## Zr₂MnSe₄ (space group C2/m, monoclinic)
r²SCAN results
crystal density: 5.88 g/cm^3
decomposition energy ΔEd (compound minus competing phases): 12 meV atom⁻¹
cohesive energy per atom: 4.93 eV/atom
total DOS at the Fermi energy: 0.30 per eV per atom

## Ca2AuZn3 (space group Cm)
r²SCAN results
crystal density: 6.28 g/cm^3
decomposition energy ΔEd (compound minus competing phases): 9 meV atom⁻¹
cohesive energy per atom: 2.48 eV/atom
total DOS at the Fermi energy: 0.55 per eV per atom

## Ga₁₁Fe₄Mn₉ (space group Cmmm, orthorhombic)
r²SCAN results
crystal density: 7.35 g/cm^3
decomposition energy ΔEd (compound minus competing phases): 91 meV atom⁻¹
cohesive energy per atom: 3.41 eV/atom
total DOS at the Fermi energy: 0.53 per eV per atom

## Ag₂BaSe₂ (space group P3̄m1, trigonal)
r2SCAN+rVV10 results
crystal density: 6.48 g/cm^3
decomposition energy ΔEd (compound minus competing phases): 18 meV atom⁻¹
cohesive energy per atom: 3.82 eV/atom